crystal & symmetry & system & method & remark & result \\
\hline
monoclinic HfO2 & P21/c & H–H complex (H_i–H_i), spin magnetic moments of 1 and 0 μB in charge states +1 and 0, respectively, metastable in charge state +1 & HISS & one charge is never the lowest (negative U) & total mass-weighted distortion ΔQ (+1/0) 4.16 amu^½ Å; largest atomic displacement between the +1 and 0 charge states 0.83 Å \\
beta-N4Si3 & - & Rh substituting for Si, net spin moment: 1 μB for charge 0, 2 μB for charge -1 & HISS & - & total mass-weighted distortion ΔQ (0/-1) 1.41 amu^½ Å; largest atomic displacement between the 0 and -1 charge states 0.15 Å \\
Si & - & interstitial Ir, net spin moment: 0 μB for charge +1, 1 μB for charge 0 & DD-r2SCAN & the spin is unsure & total mass-weighted distortion ΔQ (+1/0) 1.98 amu^½ Å; largest atomic displacement between the +1 and 0 charge states 0.11 Å \\